* GaAs (gallium(III) arsenide) (No. 36): DFT (r2SCAN) length of lattice vector a 3.994 angstrom, cell length b 6.917 angstrom, length of lattice vector c 6.588 angstrom, D_calc 5.279 g/cc, average nearest-neighbor distance ⟨dNN⟩ 2.451 angstrom, mean nearest-neighbour (NN) distance of arsenic for a coordination number of 4 2.454 angstrom [experimental value: GaAs (cubic, F-43m): density = 5.3 g/cm³ (single crystal)]
* YScIn2N4 (P4mm), +1% biaxial strain in the (001) plane: hybrid DFT (HSE06) length of lattice vector a 3.359 angstrom, length of lattice vector c 9.154 angstrom, D_calc 6.745 g/cc, average nearest-neighbor distance ⟨dNN⟩ 2.240 angstrom, minimum first-shell distance around Y 2.323 angstrom, maximum first-shell bond length around yttrium 2.377 angstrom
* AgAlTe2 (Pmn21), +1.6% biaxial strain in the (100) plane: DFT (r2SCAN) length of lattice vector a 4.365 angstrom, cell length b 9.062 angstrom, length of lattice vector c 6.390 angstrom, D_calc 5.125 g/cc, average nearest-neighbor distance ⟨dNN⟩ 2.631 angstrom, minimum first-shell distance around Al 2.527 angstrom
* Ir3Ga2Al (P4/mmm), +1.5% biaxial strain in the (001) plane: DFT (r2SCAN) length of lattice vector a 3.059 angstrom, length of lattice vector c 8.918 angstrom, D_calc 14.78 g/cc, average nearest-neighbor distance ⟨dNN⟩ 2.622 angstrom, minimum first-shell distance around Ir 2.616 angstrom, maximum first-shell bond length around iridium 2.630 angstrom
* KO8 (No. 22): DFT (PBEsol) (remark: doubtful) length of lattice vector a 7.135 angstrom
* Pb2SnS2Te (No. 156): DFT (r2SCAN) length of lattice vector a 4.320 angstrom, length of lattice vector c 10.60 angstrom, D_calc 7.029 g/cc, average nearest-neighbor distance ⟨dNN⟩ 2.980 angstrom
* TaSi (No. 62), uniaxially strained by +0.5% along [001]: DFT (r2SCAN) length of lattice vector a 6.397 angstrom, cell length b 3.815 angstrom, length of lattice vector c 4.976 angstrom, D_calc 11.43 g/cc, average nearest-neighbor distance ⟨dNN⟩ 2.499 angstrom, minimum first-shell distance around Ta 2.585 angstrom
* SrCuPtGe2 (I-4m2): DFT (r2SCAN) length of lattice vector a 4.321 angstrom, length of lattice vector c 10.33 angstrom, D_calc 8.463 g/cc, average nearest-neighbor distance ⟨dNN⟩ 2.664 angstrom
* In4AlN2As3 (No. 160): DFT (r2SCAN) length of lattice vector a 3.925 angstrom, length of lattice vector c 48.80 angstrom, D_calc 5.656 g/cc, average nearest-neighbor distance ⟨dNN⟩ 2.281 angstrom
* InGaAlP3 (No. 156), (0001)-plane biaxial strain: +0.5%: DFT (r2SCAN) length of lattice vector a 3.981 angstrom, length of lattice vector c 9.727 angstrom, D_calc 3.787 g/cc, average nearest-neighbor distance ⟨dNN⟩ 2.393 angstrom, minimum first-shell distance around In 2.496 angstrom, maximum first-shell bond length around indium 2.549 angstrom
* Pb5SSe3Te (I4mm), -0.75% uniaxial strain along [001]: hybrid DFT (HSE06) length of lattice vector a 4.394 angstrom, length of lattice vector c 31.19 angstrom, D_calc 7.901 g/cc, average nearest-neighbor distance ⟨dNN⟩ 2.956 angstrom, minimum first-shell distance around Te 3.130 angstrom, maximum first-shell bond length around tellurium 3.338 angstrom
* 1T-platinum(IV) sulfide (No. 164): HSE06+D3 length of lattice vector a 3.531 angstrom, length of lattice vector c 5.170 angstrom, D_calc 7.711 g/cc, average nearest-neighbor distance ⟨dNN⟩ 2.370 angstrom, minimum first-shell distance around S 2.370 angstrom, maximum first-shell bond length around sulfur 2.370 angstrom [experimental value: a = 3.544, c = 5.029 Å (CdI2 type), density = 7.66 g/cm³ (hexagonal, powder)]
* SrAu3Ag2 (P6/mmm): DFT (r2SCAN) length of lattice vector a 5.671 angstrom, length of lattice vector c 4.596 angstrom, D_calc 11.60 g/cc, average nearest-neighbor distance ⟨dNN⟩ 2.897 angstrom
* Ti3C2N (Immm): DFT (r2SCAN) length of lattice vector a 3.035 angstrom, cell length b 4.290 angstrom, length of lattice vector c 9.121 angstrom, D_calc 5.079 g/cc, average nearest-neighbor distance ⟨dNN⟩ 2.141 angstrom, mean nearest-neighbour (NN) distance of titanium for a coordination number of 6 2.147 angstrom
* KScSe2 (No. 166): DFT (r2SCAN) length of lattice vector a 3.995 angstrom, length of lattice vector c 22.67 angstrom, D_calc 3.848 g/cc, average nearest-neighbor distance ⟨dNN⟩ 2.870 angstrom, mean nearest-neighbour (NN) distance of selenium for a coordination number of 3 2.741 angstrom
* Au3Zn2Al (No. 65): DFT (r2SCAN) length of lattice vector a 4.493 angstrom, cell length b 13.51 angstrom, length of lattice vector c 3.113 angstrom, D_calc 13.16 g/cc, average nearest-neighbor distance ⟨dNN⟩ 2.711 angstrom, minimum first-shell distance around Au 2.688 angstrom